{"compound": "IrCoRhAl4", "space_group": "No. 38", "system": "+1% equibiaxial strain in (001)", "method": "r2SCAN", "maximum distance from Al to its first-shell neighbors [Å]": 3.102, "strain along the (001) plane normal [%]": -0.590}
{"compound": "FeRu3Al12", "space_group": "No. 38", "method": "r2SCAN", "maximum distance from Al to its first-shell neighbors [Å]": 2.568}
{"compound": "AlNi2Cu5", "space_group": "No. 12", "system": "P = 20 GPa", "method": "r2SCAN", "maximum distance from Al to its first-shell neighbors [Å]": 2.485, "volumetric strain [%]": -8.915}
{"compound": "HfTiPd2Ni2Al2", "space_group": "No. 31", "system": "-2% equibiaxial strain in (001)", "method": "r2SCAN", "maximum distance from Al to its first-shell neighbors [Å]": 3.184, "strain along the (001) plane normal [%]": 3.429}
{"compound": "CePd2Al3In5", "space_group": "No. 8", "system": "-3% equibiaxial strain in (100)", "method": "PBEsol", "maximum distance from Al to its first-shell neighbors [Å]": 2.989, "strain along the (100) plane normal [%]": 3.710}
{"compound": "Ti2MoWAg6Al6", "space_group": "No. 69", "system": "+1.2% strain applied along the [010] axis", "method": "PBEsol", "maximum distance from Al to its first-shell neighbors [Å]": 2.913, "mean strain normal to the load axis [%]": -0.408}
{"compound": "Y4Al5Zn", "space_group": "Amm2", "system": "-0.5% uniaxial strain along [100]", "method": "r2SCAN", "maximum distance from Al to its first-shell neighbors [Å]": 2.644, "mean strain normal to the load axis [%]": 0.170}
{"compound": "Au8Zn2Al", "space_group": "C2/m", "system": "-1% biaxial strain in the (100) plane", "method": "r2SCAN", "maximum distance from Al to its first-shell neighbors [Å]": 3.253, "strain along the (100) plane normal [%]": 1.590}